Simulation summary

Task: estimate the r²SCAN+rVV10+SOC result for Ir2Sn2SeS (Pc).
Answer: hole mass (harmonic mean over directions) 0.279 m_e

Task: estimate the r²SCAN+D3(BJ) result for WCl6 (R-3) (remark: doubtful).
Answer: hole mass (harmonic mean over directions) 3.084 m_e

Task: estimate the r²SCAN+rVV10 result for SnAsS3 (R-3, no. 148).
Answer: hole mass (harmonic mean over directions) 0.718 m_e

Q: What does OFR2 give for Cu2HgSiS4 (I-42m, no. 121) (at p = 2 GPa)?
A: The hole mass (harmonic mean over directions) is 0.389 m_e.

Task: estimate the r²SCAN+D4 result for MgZn5S4Se2 (P3m1, no. 156).
Answer: hole mass (harmonic mean over directions) 0.462 m_e

Task: estimate the DFT (PBEsol) result for HfSi4C5 (R3m, no. 160).
Answer: hole mass (harmonic mean over directions) 0.652 m_e

Q: What does DFT (r2SCAN) give for Mg2Cd2HgTe5 (Cm, no. 8) (+2% biaxial (001) strain at constant perpendicular cell length)?
A: The hole mass (harmonic mean over directions) is 0.290 m_e, the energy relative to the unstrained cell is 6.923 meV/atom and the mean in-plane stress, positive in tension is 1.610 GPa.

Q: What does DFT (r2SCAN) give for Gd2S3-type Y2O3 (Pnma) (-0.8% biaxial strain in the (001) plane) (remark: doubtful)?
A: The hole mass (harmonic mean over directions) is 1.398 m_e.

Q: What does SG4 give for YBO2Se (Cmc21, no. 36) (+1.2% [010] uniaxial strain) (remark: doubtful)?
A: The hole mass (harmonic mean over directions) is 0.670 m_e.

Task: estimate the r²SCAN+D4 result for C14H8N2Se3 (Pca21, no. 29) (at p = 8 GPa).
Answer: hole mass (harmonic mean over directions) 1.060 m_e

Q: What does HSE06+D3(BJ) give for C13H10N4O5 (C2, no. 5) (at p = 2 GPa) (remark: doubtful)?
A: The hole mass (harmonic mean over directions) is 2.474 m_e.

Task: estimate the rev-vdW-DF2 result for SnO (Cmce) (at 2 GPa).
Answer: hole mass (harmonic mean over directions) 0.901 m_e

Q: What does GLLB-SC give for IrTe6Br3 (R-3c, no. 167)?
A: The hole mass (harmonic mean over directions) is 0.653 m_e.

Task: estimate the TASK result for InSiGe2C3N (Pm, no. 6) (with the lattice vectors of GaSiGe2C3N).
Answer: hole mass (harmonic mean over directions) 0.567 m_e

Task: estimate the DFT (PBEsol) result for Ca2NCl (R-3m, no. 166) ([1-100]–[11-20] shear strain: +4.5%) (remark: doubtful).
Answer: hole mass (harmonic mean over directions) 2.110 m_e

Task: estimate the r²SCAN+D3(BJ) result for C28H10F8S4 (P21/c, no. 14) (remark: doubtful).
Answer: hole mass (harmonic mean over directions) 2.012 m_e

Q: What does DFT (r2SCAN) give for CsLuO2 (R-3m, no. 166)?
A: The hole mass (harmonic mean over directions) is 1.151 m_e.

Task: estimate the optB88-vdW result for C10H6Cl2N2S2 (P-1, no. 2) (at p = 2 GPa).
Answer: hole mass (harmonic mean over directions) 4.925 m_e

Task: estimate the mBJ result for Pb4GaTaO8 (Cmmm, no. 65).
Answer: hole mass (harmonic mean over directions) 0.695 m_e

Q: What does DFT (r2SCAN) give for Fr2NiF6 (Fm-3m, no. 225) ((001) biaxial strain, ε = +1.5%)?
A: The hole mass (harmonic mean over directions) is 3.025 m_e.

Task: estimate the PBEsol+D3 result for C28H12F4N4O2S2 (P-1, no. 2) (at p = 1 GPa) (remark: doubtful: the gap is so narrow that the bands may be inverted).
Answer: hole mass (harmonic mean over directions) 1.558 m_e

As measured, unstrained TiO2 (anatase, I41/amd) has a hole mass of 0.8 m_e.
Q: What does GFN1-xTB (tight binding) give for brookite TiO2 (Pbca) (+1.5% uniaxial strain along [100], other dimensions held)?
A: The hole mass (harmonic mean over directions) is 3.087 m_e, the energy relative to the unstrained cell is 1.380 meV/atom and the uniaxial stress, positive in tension is 3.052 GPa.

Q: What does DFT (LDA) give for MgCdTe2 (P-4m2, no. 115)?
A: The hole mass (harmonic mean over directions) is 0.274 m_e, the shear modulus (Hill average) is 13.37 GPa, the Young's modulus (Hill average) is 36.29 GPa, the elastic constant C11 is 64.12 GPa and the elastic constant C12 is 26.62 GPa.

Q: What does TASK give for LiZrPtGa (F-43m) (remark: doubtful)?
A: The hole mass (harmonic mean over directions) is 0.651 m_e.

Q: What does DFT (PBEsol) give for Ga4Al2As3P3 (P3m1, no. 156)?
A: The hole mass (harmonic mean over directions) is 0.192 m_e, the shear modulus (Hill average) is 45.99 GPa, the Young's modulus (Hill average) is 115.2 GPa, the elastic constant C11 is 147.7 GPa and the elastic constant C12 is 47.63 GPa.

Q: What does HSE06+D3(BJ) give for C20H12F2N4O4 (C2/c) (+1% biaxial strain in the (100) plane) (remark: doubtful)?
A: The hole mass (harmonic mean over directions) is 5.538 m_e.

Task: estimate the DFT (PBEsol) result for Ti3Ni3Ge2Si (Imm2, no. 44) (with the lattice vectors of Ti3Pt3Ge2Si).
Answer: hole mass (harmonic mean over directions) 0.900 m_e

Q: What does DFT (r2SCAN) give for Mg3Zn3S5Se (P1) (+1.2% uniaxial strain along [100])?
A: The hole mass (harmonic mean over directions) is 0.577 m_e, the energy relative to the unstrained cell is 0.650 meV/atom and the uniaxial stress, positive in tension is 0.852 GPa.

Q: What does DFT (LDA) give for WSSe (P-6m2, no. 187) ((0001) biaxial strain, ε = +1%)?
A: The hole mass (harmonic mean over directions) is 0.707 m_e.

Task: estimate the mBEEF result for C34H20F4O2 (P-1, no. 2) (at p = 6 GPa) (remark: doubtful).
Answer: hole mass (harmonic mean over directions) 1.516 m_e

Q: What does DFT (PBEsol) give for Ga2Si2O7 (C2/m)?
A: The hole mass (harmonic mean over directions) is 1.537 m_e, the shear modulus (Hill average) is 60.71 GPa, the Young's modulus (Hill average) is 164.2 GPa, the Poisson's ratio (Hill average) is 0.352 and the longitudinal speed of sound in a polycrystal is 7.726 km/s.

Q: What does WC give for MnTiF6 (Fm-3m, no. 225) ((111) biaxial strain, ε = -1.5%) (remark: doubtful)?
A: The hole mass (harmonic mean over directions) is 1.361 m_e.